| Formula | Case | Method | Remark | Result |
|---|---|---|---|---|
| a Ge vacancy near the interface of pseudomorphic Si on Si0.75Ge0.25(001) | 7.5 Å into the Si0.75Ge0.25 from interface 1, at a site bonded to 2 Ge + 2 Si | HISS | one site in one model; includes a wider rearrangement of the stack; the same calculation in HSE06 missed its lab check | effective correlation energy U (charge +1) 0.33 eV; effective correlation energy U (charge 0) 0.30 eV |
| an N vacancy near the interface of amorphous Al2O3 on amorphous Si3N4 | 4.1 Å into the amorphous Si3N4 from interface 2, at a site bonded to 2 Si | r²SCAN | one site in one model; the same calculation in HSE06 missed its lab check | effective correlation energy U (charge 0) 0.32 eV |
| interstitial oxygen in amorphous indium gallium zinc oxide (In:Ga:Zn = 2:1:1) | at a site where it rests at charge 0 as a peroxide ion, with O bonded to Ga at 2.01 Å, In at 2.18 Å, and O bonded to In at 2.20 Å, In at 2.21 Å, In at 2.60 Å | DD-PBE0 | a learned potential made the glass; not checked against measurements, and a related check on crystals missed; a single hole may be bound too weakly; one site in one model; includes a lasting rearrangement of the glass | effective correlation energy U -0.91 eV |
| vacancy on the Si sublattice near the nitrided SiO₂/4H-SiC interface on the polar faces | 6.4 Å into the 4H-SiC from interface 2, the C face, (000-1), of 4H-SiC against nitrided SiO2, at a site bonded to 4 C | r²SCAN | one site in one model; the same calculation in HSE06 missed its lab check | effective correlation energy U (charge -2) 0.39 eV; effective correlation energy U (charge -3) 0.45 eV |
| germanium vacancy close to the Ge(001)/GeO₂ interface | 0.9 Å into the Ge from interface 1, at a site bonded to 2 Ge + 2 O | r²SCAN | one site in one model; the defect moves or rebonds away from this site; includes a wider rearrangement of the stack; the carrier is trapped on other atoms nearby; not converged with the cell's size; the same calculation in HSE06 missed its lab check | effective correlation energy U (charge -1) -0.59 eV |
| silicon vacancy close to the Si(001)/Si₃N₄ interface | 2.5 Å into the Si from interface 1, at a site bonded to 4 Si | HISS | one site in one model; includes a wider rearrangement of the stack; the carrier is trapped on other atoms nearby; its rebonding leaves an atom further out short of a bond; not converged with the cell's size; the same calculation in HSE06 missed its lab check | effective correlation energy U (charge 0) 0.15 eV; effective correlation energy U (charge -1) 0.49 eV |
| substitutional N on an O site near the amorphous Al₂O₃/amorphous InGaZnO₄ interface | 1.4 Å into the amorphous Al2O3 from interface 2, at a site bonded to 3 Al | TASK | one site in one model; includes a wider rearrangement of the stack; not converged with the cell's size; the same calculation in HSE06 missed its lab check | effective correlation energy U (charge +2) -0.79 eV |
| interstitially incorporated O close to where an amorphous HfO₂ film meets a single layer of WSe₂ | 0.2 Å into the monolayer WSe2 from interface 1, bonded to 1 Hf + 1 Se at charge 0, bonded to 3 Hf at charge -2 | TASK | one site in one model; the defect moves or rebonds away from this site; not converged with the cell's size; its depth differs with its charge; the same calculation in HSE06 missed its lab check | effective correlation energy U (charge -1) -3.20 eV |
| Hf on Si's site near the interface of monoclinic HfO2(001) on amorphous SiO2 | 1.6 Å into the amorphous SiO2 from interface 2, at a site bonded to 4 O | TASK | one site in one model; includes a wider rearrangement of the stack; not converged with the cell's size; the same calculation in HSE06 missed its lab check | effective correlation energy U (charge -1) -0.14 eV |
| H_i near the SiO₂/Si₀.₇₅Ge₀.₂₅(110) interface, Si₀.₇₅Ge₀.₂₅ coherently strained to Si | 0.2 Å into the Si0.75Ge0.25 from interface 1, bonded to 1 Si at charge +1, bonded to 1 Si at charge -1 | r²SCAN | one site in one model; its rebonding leaves an atom further out short of a bond; its depth differs with its charge; the same calculation in HSE06 missed its lab check | effective correlation energy U (charge 0) -0.65 eV |
| interstitial O near the interface of amorphous Al2O3 on amorphous In3GaZn2O8 | 1.4 Å into the amorphous Al2O3 from interface 2, bonded to 1 Al + 2 O at charge +2, bonded to 3 Al + 1 In at charge -2 | HSE | one site in one model; includes a wider rearrangement of the stack; this method missed its lab check | effective correlation energy U (charge -1) -0.44 eV |
| O vacancy in the vicinity of the a-SiO₂/a-Y₂O₃ interface | 5.3 Å into the amorphous Y2O3 from interface 1, at a site bonded to 3 Y | TASK | one site in one model; a lower structure may be missing; the same calculation in HSE06 missed its lab check | effective correlation energy U (charge +1) 0.73 eV |
| interstitial oxygen in amorphous indium gallium zinc oxide (In:Ga:Zn = 4:1:1) | at a site where it rests at charge 0 as a peroxide ion, with O bonded to Zn at 2.08 Å, In at 2.16 Å, and O bonded to In at 2.18 Å, In at 2.31 Å, Zn at 2.36 Å | r²SCAN | a learned potential made the glass; not checked against measurements, and a related check on crystals missed; a single hole may be bound too weakly; one site in one model | effective correlation energy U -0.67 eV |
| O_i near the a-HfO₂/a-In₂O₃ interface | 5.0 Å into the amorphous In2O3 from interface 2, bonded to 2 In + 1 O at charge +2, bonded to 3 In at charge -2 | r²SCAN | one site in one model; includes a wider rearrangement of the stack; the defect moves or rebonds away from this site; not converged with the cell's size; the same calculation in HSE06 missed its lab check | effective correlation energy U (charge -1) -0.47 eV |
| Ga on Hf's site near the interface of amorphous HfO2 on amorphous InGaZnO4 | 5.9 Å into the amorphous HfO2 from interface 2, at a site bonded to 7 O | HSE | one site in one model; involves a charge at which the stack's own anions bond to each other; this method missed its lab check | effective correlation energy U (charge 0) -0.97 eV |
| O_i near the a-ZrO₂/a-Al₂O₃ interface | 1.5 Å into the amorphous Al2O3 from interface 1, bonded to 1 Al + 3 Zr at charge +2, bonded to 3 Al + 1 Zr at charge -2 | r²SCAN | one site in one model; the defect moves or rebonds away from this site; not converged with the cell's size; its depth differs with its charge; the same calculation in HSE06 missed its lab check | effective correlation energy U (charge 0) 1.63 eV |
| a Si vacancy near the interface of nitrided SiO2 on Si(110) | 8.4 Å into the Si from interface 1, at a site bonded to 4 Si | TASK | one site in one model; the same calculation in HSE06 missed its lab check | effective correlation energy U (charge +1) 0.22 eV; effective correlation energy U (charge 0) 0.76 eV; effective correlation energy U (charge -1) 0.00 eV |
| interstitial O near the interface of amorphous HfO2 on amorphous Al2O3 | 0.9 Å into the amorphous Al2O3 from interface 2, bonded to 2 O at charge +2, bonded to 2 Al + 2 Hf at charge -2 | TASK | one site in one model; includes a wider rearrangement of the stack; the defect moves or rebonds away from this site; not converged with the cell's size; its depth differs with its charge; the same calculation in HSE06 missed its lab check | effective correlation energy U (charge 0) 0.78 eV |
| substitutional In on an Si site near the amorphous SiO₂/amorphous InGaZnO₄ interface | 0.2 Å into the amorphous SiO2 from interface 1, at a site bonded to 4 O | HISS | one site in one model; involves a charge at which the stack's own anions bond to each other; a charge may be bound only by the small cell; the same calculation in HSE06 missed its lab check | effective correlation energy U (charge 0) 0.98 eV |
| Ga-vacancy defect near the interface of a pseudomorphically strained Al₀.₅Ga₀.₅N epilayer on GaN(0001) | 1.6 Å into the GaN from interface 2, the N face, (000-1), of GaN against Al0.5Ga0.5N, at a site bonded to 4 N | HSE | one site in one model; a broken-symmetry spin state; this method missed its lab check | effective correlation energy U (charge 0) 0.65 eV |
| interstitial H near the Al₂O₃–GaAs(001) interface (As-terminated GaAs) | 1.0 Å into the GaAs from interface 2, the lower As-terminated (001) face of GaAs against Al2O3, bonded to 1 As at charge +1, bonded to 1 As at charge -1 | r²SCAN | one site in one model; the same calculation in HSE06 missed its lab check | effective correlation energy U (charge 0) -0.33 eV |
| substitutional Mg on an Ga site near the amorphous HfO₂/amorphous InGa₃Zn₂O₈ interface | 0.5 Å into the amorphous InGa3Zn2O8 from interface 2, at a site bonded to 4 O | r²SCAN | one site in one model; involves a charge at which the stack's own anions bond to each other; the same calculation in HSE06 missed its lab check | effective correlation energy U (charge 0) -0.42 eV |
| O_i near the a-Al₂O₃/a-InGa₃Zn₂O₈ interface | 4.4 Å into the amorphous InGa3Zn2O8 from interface 1, bonded to 1 In + 2 O at charge +2, bonded to 1 Ga + 1 In + 1 Zn at charge -2 | HSE | one site in one model; its depth differs with its charge; this method missed its lab check | effective correlation energy U (charge +1) 0.12 eV |
| interstitial H near the interface of SiO2 on GaN(1-100) | 3.3 Å into the amorphous SiO2 from interface 1, bonded to 1 O at charge +1, bonded to 1 Si at charge -1 | r²SCAN | one site in one model; its depth differs with its charge; the same calculation in HSE06 missed its lab check | effective correlation energy U (charge 0) -3.16 eV |
| V_O near the HfO₂/GaAs(110) interface | 2.0 Å into the amorphous HfO2 from interface 1, the upper (110) face of GaAs against HfO2, at a site bonded to 3 Hf | TASK | one site in one model; a lower structure may be missing; the same calculation in HSE06 missed its lab check | effective correlation energy U (charge +1) 0.23 eV |
| Ga-vacancy defect near the interface of a pseudomorphically strained Al₀.₂₅Ga₀.₇₅N epilayer on GaN(0001) | 1.0 Å into the GaN from interface 1, the Ga face, (0001), of GaN against Al0.25Ga0.75N, at a site bonded to 4 N | r²SCAN | one site in one model; the defect moves or rebonds away from this site; a broken-symmetry spin state; the same calculation in HSE06 missed its lab check | effective correlation energy U (charge +2) -0.48 eV; effective correlation energy U (charge +1) 0.18 eV |
| one N atom replacing one O atom in amorphous In-Ga-Zn oxide (In:Ga:Zn atomic ratio 2:3:1) | at an O site originally bonded to Ga at 1.81 Å, Ga at 1.87 Å, In at 2.25 Å | HSE | a learned potential made the glass; not checked against measurements, and a related check on crystals missed; a single hole may be bound too weakly; one site in one model | effective correlation energy U -0.76 eV |
| substitutional Ga on an Hf site near the amorphous HfO₂/amorphous InGaZn₄O₇ interface | 1.2 Å into the amorphous HfO2 from interface 2, at a site bonded to 6 O | TASK | one site in one model; involves a charge at which the stack's own anions bond to each other; not converged with the cell's size; the same calculation in HSE06 missed its lab check | effective correlation energy U (charge 0) -0.30 eV |
| molecular O₂ at an interstitial site in a-Ga-Zn-O (Ga:Zn atomic ratio 2:1) | at a site beside a void where it rests at charge 0 as a triplet O2 molecule, with O bonded to no metal, and O bonded to no metal | HSE06 (relaxed in HSE06) | a learned potential made the glass; not checked against measurements, and a related check on crystals missed; one site in one model | effective correlation energy U -0.36 eV |
| O vacancy near the interface of amorphous Al₂O₃ on monolayer WSe₂ | 3.8 Å into the amorphous Al2O3 from interface 2, at a site bonded to 3 Al | HISS | one site in one model; a nearby site is lower; a lower state of another sort isn't counted; not converged with the cell's size; a lower structure may be missing; the same calculation in HSE06 missed its lab check | effective correlation energy U (charge +1) -0.72 eV |
| Ga_As near the Al₂O₃/In₀.₅Ga₀.₅As(110) interface | 3.1 Å into the In0.5Ga0.5As from interface 1, the upper (110) face of In0.5Ga0.5As against Al2O3, at a site bonded to 2 Ga + 2 In | HSE | one site in one model; this method missed its lab check | effective correlation energy U (charge +1) -0.16 eV; effective correlation energy U (charge 0) 0.99 eV; effective correlation energy U (charge -1) -0.15 eV |
| N vacancy in the near-interface region of Si₃N₄ on polar-face GaN | 3.7 Å into the amorphous Si3N4 from interface 2, the N face, (000-1), of GaN against Si3N4, at a site bonded to 3 Si | TASK | one site in one model; includes a wider rearrangement of the stack; not converged with the cell's size; the same calculation in HSE06 missed its lab check | effective correlation energy U (charge +2) -0.16 eV |